clean Al(111), ordered monolayer of the phosphonic acid C11H25O4P (R-PO(OH)2 → RPO3H* + ½ H2, R = 11-hydroxyundecyl), 4.84 × 10¹⁴ molecules/cm², 1 per cell by BEEF-vdW on rev-vdW-DF2 geometries (remark: not checked against measurements) → surface work function prior to functionalisation 4.32 eV
aqueous-phase scission by H₃PO₄ of the Ga–O linkage in the [Ga(OH)₃–OSi(OH)₃]⁻ cluster representing a silicate of gallium, 3 additional explicit H₂O, etchant at 1 mol L⁻¹, path starting with binding of the new group at the metal center by LC-ωPBE-D3(BJ)/SMD//B3LYP-D4 (remark: this method missed its lab check; includes the metal's uptake of water; the metal may hold too few waters; forms with a further bridge, which can be much lower, were left out) → relative Gibbs energy of intermediate 1 (bond intact, new group other than H2O on the metal center, 25 °C, separated reactants = 0) -46.3 kJ/mol, free energy of the product complex with respect to the isolated reactants at 25 °C -26.8 kJ/mol
cubic yttrium oxide, zirconium dopant on an yttrium site, charge state -1, at the Y site coordinated by 6 O at 2.25–2.33 Å by r2SCAN → Bader charge of one O atom 5.4 Å from the defect center -1.47 e
ZnTe (space group F-43m), Co on Zn's site, in its lowest form at each charge by HSE06 (remark: not checked against measurements) → (0/-1) level relative to the valence band maximum 1.63 eV, linear pressure coefficient of ε(0/-1) − E_VBM -31 meV/GPa, pressure coefficient of E_C − ε(0/-1) 140 meV/GPa
hydroxylated wurtzite ZnO(0001) with a bridging OH density of 5.6 × 10¹⁴ cm⁻², surface Zn atom (bonded to 3 O, and to O of the adsorbate; 1.3 Å below the adsorbate-free surface's top heavy atom) beside intact adsorbed CO, adsorption density 0.92 nm⁻² by r²SCAN+rVV10 (remark: the slab has an unscreened polarization field; a bond of the surface opens) → d_min(Zn–O) 1.96 angstrom, max. Zn-O bond distance 2.01 angstrom, Zn(surface)-O(adsorbate) bond distance 2.07 angstrom
w-aluminum nitride, complex formed by a carbon dopant on a nitrogen site and a germanium dopant on an aluminum site, spin-1/2 center with charge -1, near-Cs symmetry by DD-PBE0 on HSE06 geometries (remark: this charge is never the stable one) → spin population summed over all Al atoms 0.18 electrons, spin population summed over all C atoms 0.00 electrons, spin population summed over all Ge atoms 0.28 electrons, spin population summed over all N atoms 0.53 electrons
rutile GeO₂ (P42/mnm) doped with Nb on 2.08% of the Ge sites (7.5×10²⁰ cm⁻³), periodically repeated neutral dopants, lattice constants fixed at the undoped r2SCAN values, no SOC by LAK on r²SCAN geometries (remark: not checked against measurements; other states lie between the host-like edges) → calculated ΔE_g on doping (host-like band edges) 0.115 eV
scandium trialuminide (space group Pm-3m), yttrium dopant on a scandium site by optB86b-vdW on r²SCAN geometries (remark: not checked against measurements) → solution energy of Y relative to bulk Y and bulk Sc 0.24 eV
monoclinic HfO₂(001) sandwiched between Ti₃AlC(001) electrodes, C atom (bonded to 6 Ti at 2.02 to 2.10 Å; 2.9 Å from the defect's centre; 2.0 Å into the electrode from the electrode's other outer plane) at interstitial H (4.1 Å into the electrode from the electrode's outer plane) in a stack by r2SCAN (remark: one small model of the interface; the stack's own moments are left out) → net atomic charge of C from Bader analysis of the ground state -2.29 e
(2×2)-O_hcp/Ru(0001) at θ_O = 0.25, I atom (bonded to Si, and to Ru of the surface; one of 3 alike) of intact adsorbed SiI4, adsorption density 0.99 nm⁻² by RPBE ΔSCF on r²SCAN+rVV10 geometries (remark: not checked against measurements; at best metastable, as a reacted form is lower) → I 3d5/2 BE shift (after adding the work function of the surface without adsorbates, reference: I attached to Si in SiI₄ vapor) -1.67 eV
α-cristobalite SiO₂(101) surface with 4.9 single silanol groups per nm², O atom (in F4HO2W; bonded to H and O; donating an H bond to O) of the adsorbed product of the step O-WF5* + H2O2 → O-WF4(OOH)* + HF (earlier: WF6 binds at O-H and loses F as HF), adsorption density 0.61 nm⁻² by r²SCAN+rVV10 (remark: the product may have lower forms) → interatomic distance between bonded O and H atoms 0.99 angstrom, bond length d(O-O) 1.39 angstrom, length of the hydrogen bond donated to oxygen, measured between H and the acceptor 1.74 angstrom, vertical distance above the highest heavy atom of the adsorbate-free surface 2.1 angstrom
HZO (space group Pc), complex formed by a nitrogen dopant on an oxygen site and a tantalum dopant on a hafnium site, polar orthorhombic phase, Hf and Zr in alternate (001) planes, charge +1, spin 1/2, on the O site with 2 Hf and 1 Zr at a mean 2.11 Å, about C1 symmetry, nucleus: Zr with 6 O at 2.03 to 2.26 Å and 1 N at 2.28 Å, 2.28 Å from the atom with the most spin by DD-PBE0 on HSE06 geometries (remark: this charge is never the stable one) → local spin population from Voronoi analysis -0.007 electrons
CH₃CCH₃* → CH₃CCH₂* + H* on Al/Cu-terminated η2-CuAl(001) (axes b < c < a) by rev-vdW-DF2 → r(C···H) of the scissile bond in the transition structure 1.48 angstrom, rigid-slab imaginary frequency at the first-order saddle point, given as a positive number 866 cm^-1, net Bader charge on the adsorbate in the activated complex -1.13 e, zero-point energy correction to the forward activation energy -0.17 eV
bixbyite indium oxide (space group Ia-3), complex formed by a gallium dopant on an indium site and a magnesium dopant on an indium site, charge 0, spin 1/2, on the In site with 6 O at a mean 2.18 Å and the In site with 6 O at a mean 2.19 Å, about C1 symmetry, nucleus: Mg with 6 O at 2.09 to 2.19 Å, part of the defect, 2.15 Å from the atom with the most spin by r²SCAN on HSE06 geometries (remark: a lower, rearranged state exists) → ²⁵Mg quadrupolar coupling constant C_Q -4.15 MHz, local spin population from Voronoi analysis -0.007 electrons
Ga₂O₃ (amorphous), one Ar atom, most stable location in one simulation box, center-to-nearest-atom distance in undisturbed glass: 1.28 Å, shortest contact: Ar···O 2.69 Å by PBE0-D3(BJ) on r²SCAN+rVV10 geometries (remark: not checked against measurements; a learned potential made the glass; bonds of the glass change) → gas insertion energy E_ins (w.r.t. the free gas, negative for binding) 1.12 eV
bare monoclinic-phase ZrO₂ (-111) substrate, Zn atom (bonded to 2 C, and to 2 O of the surface) of intact adsorbed ZnEt2, adsorption density 0.75 nm⁻² by HSE06 ΔSCF on r²SCAN+rVV10 geometries (remark: not checked against measurements) → Zn 2p3/2 binding-energy shift from the gas-phase ZnEt2 reference (Zn bonded to 2 C) -2.18 eV
the reaction PtF2* + H* → PtF* + HF* on Pt(111) by rev-vdW-DF2 (remark: this method missed its lab check; the path may rise further; only an estimate, as no saddle converged) → activation energy relative to the separately adsorbed reactants 0.19 eV
Ta2Si (space group I4/mcm), free-standing 0.98 nm diameter [001] nanowire, 24 atoms per repeat, as Ta16Si8 by r2SCAN (remark: this method missed its lab check on elements' work functions; partly reconstructed from the ideal cut; magnetic here, unlike the bulk, perhaps spuriously) → workfunction ϕ 3.86 eV
β-Si₃N₄(0001) with 6.0 NH₂/nm² and 6.0 NH/nm², band of the symmetric N-H stretch of NH2 bonded to Hf (3 modes per cell) at the reacting site after the step N-HfCl(NH2)2* + NH3 → N-Hf(NH2)3* + HCl (earlier: HfCl4 binds at N-H and loses Cl as HCl, then NH3 replaces the grafted group's Cl with NH2, releasing HCl (twice)), cell area 1.5 nm² by rev-vdW-DF2 (remark: not checked against measurements; the product may have lower forms) → absolute IR intensity A per cell (E-field perpendicular to the surface) 0.3 km/mol
baddeleyite-type hafnium oxide, complex formed by an aluminum dopant on a hafnium site and a tungsten dopant on a hafnium site, charge 0, spin 1/2, about C1 symmetry, nucleus: W with 7 O at 1.93 to 2.20 Å, part of the defect and with the most spin by PBEsol on HSE06 geometries (remark: transition-metal guests' couplings missed their lab check; much of the isotropic part may be the PAW potential's error; the PAW potential made test molecules' isotropic parts too large; the orbital term is left out, and may be large; the isotropic part lacks core polarization) → isotropic hyperfine parameter a for ¹⁸³W -112 MHz
2H-WSe2 (space group P63/mmc), Cl on Se's site, net spin 0 μB at charge +1 and 1 μB at charge 0 by DD-r²SCAN (remark: such values missed their lab check) → vertical photoionisation energy for electron release from charge state 0 0.59 eV, vertical emission energy for radiative hole capture at charge state 0 0.86 eV
rutile titanium dioxide, palladium dopant on a titanium site, μ_tot(q = -1) = 1 μB, μ_tot(q = -2) = 2 μB by DD-r²SCAN (remark: depends on the cell's size; such values missed their lab check) → relaxation energy in charge state -1, from the equilibrium geometry of charge state -2 1.12 eV, Huang–Rhys factor in charge state -1, starting from the geometry of charge state -2 21, accepting-mode phonon energy ħΩ for charge state -1, along the -1/-2 configuration coordinate 47 meV, relaxation energy in charge state -2, from the equilibrium geometry of charge state -1 1.13 eV, Huang–Rhys factor in charge state -2, starting from the geometry of charge state -1 22, accepting-mode phonon energy ħΩ for charge state -2, along the -1/-2 configuration coordinate 44 meV
SiC (space group F-43m), N on Si's site at the Si core of the Lomer edge dislocation, Burgers vector 1/2⟨110⟩, line along ⟨110⟩, glide plane (001), core structure: 5/7 ring, one defect per 12.3 Å of line by HSE06 on r²SCAN geometries (remark: the same calculation in r2SCAN missed its lab check in Si; the crystal between the cell's cores is strongly sheared) → defect–dislocation binding energy at E_F = E_V + 0.34 eV, positive for attraction 3.06 eV, defect–dislocation binding energy at E_F = E_V + 2.18 eV, positive for attraction 2.89 eV
solute Mn at the Σ11 (332) [1-10] symmetric tilt boundary of a bcc Mo bicrystal, occupying Mo lattice sites, 4.3 solutes per nm² by r²SCAN + Landauer transport (remark: this method missed its lab check on pure metals' clean boundaries; what a magnetic solute adds depends strongly on the functional; the functionals differ on the solute's moment; may not be converged) → segregation-induced change in GB specific resistance -0.071 fΩ m², ASR (area-specific resistance) 0.843 fΩ m², 1 − T̄ (T̄ = mean electron transmission probability) 50.4 %, conductance per area from the Landauer formula 0.5977 ×10¹⁵ S/m²